First-principles data

According to r2SCAN+rVV10, Li2Sr2UTe5 (space group C2/m, no. 12) has a spacing between the uppermost valence band and the next one of like spin of 0.31 eV.
According to r2SCAN+rVV10, C8H18N2O4 (space group C2/m, no. 12) has an average C Bader charge of 0.55 e, an average H Bader charge of 0.17 e, an average O Bader charge of -1.28 e and an average N Bader charge of -1.16 e.
According to r2SCAN shifted to the HSE06 gap, Tm5(BO3)2F9 (space group C2/c, no. 15) (remark: 4f levels left out) has an optical absorption edge at 1 μm⁻¹ (direct transitions only) of 8.61 eV, a computed offset of the absorption onset above the band gap of 0.46 eV, an optical absorption edge at 10 μm⁻¹ (direct transitions only) of 8.88 eV, an α_dir(589 nm) of 0.00 per μm and an ideal solar cell efficiency for a 0.5 μm thick absorber with direct absorption only of 0.0 %.
According to r²SCAN, Ba8Ag2Zn (space group C2/m) has a net magnetization of 0.06 μB per atom.
At the r2SCAN+rVV10 level, CuC3N3H4Br (space group P-1, no. 2) shows a B/G ratio of 2.80, a longitudinal wave speed cL of 3.72 km/s, a shear-wave speed cs of 1.83 km/s, a vm of 2.05 km/s, a Debye temperature (ΘD) of 269 K and a minimal lattice thermal conductivity (k_min) of 0.79 W/mK.
At the r2SCAN + spin-orbit coupling level, C19H14O2S3 (space group P-1, no. 2) shows a spin splitting of the valence band of 0.00 meV, an α (VB spin splitting) of 0.00 eV Å, a SOC-induced conduction-band spin splitting of 0.00 meV and a spin-splitting strength α in the conduction band of 0.00 eV Å.
At the r2SCAN+rVV10 level, C17H14ClN3O4S (space group P-1, no. 2) shows an average atomic basin volume of carbon from Bader analysis of 9.4 Å³, an average atomic basin volume of hydrogen from Bader analysis of 6.3 Å³, an average atomic basin volume of oxygen from Bader analysis of 16.1 Å³, an average atomic basin volume of nitrogen from Bader analysis of 12.2 Å³, an average atomic basin volume of sulfur from Bader analysis of 22.7 Å³ and an average atomic basin volume of chlorine from Bader analysis of 30.0 Å³.
According to HSE06, Ca3Ir2Si3 (space group Cmcm, no. 63) has a computed band gap Eg of 0.00 eV.
At the r2SCAN+rVV10 level, Ag2MgCl5 (space group C2/m, no. 12) shows a principal EFG component Vzz at the Ag site of -4.48 ×10²¹ V/m², an asymmetry parameter η of the Ag EFG tensor of 0.57, a principal EFG component Vzz at the Mg site of 0.69 ×10²¹ V/m², an asymmetry parameter η of the Mg EFG tensor of 0.69, a magnitude of CQ(Mg) of 3.30 MHz and a highest ν_NQR(Mg) of 0.919 MHz.
According to r²SCAN, Er2HfS5 (space group Pnma, no. 62) has a nearest-neighbour bond length d(Hf–S) of 2.50 Å and a nearest-neighbour bond length d(Er–S) of 2.77 Å.
At the r²SCAN level, Sc3Ni8Au (space group R3m) shows a net magnetization of 0.06 μB per atom.
At the r²SCAN level, MnCoGe (space group P-62m, no. 189) shows a g(EF) of 0.27 per eV per atom.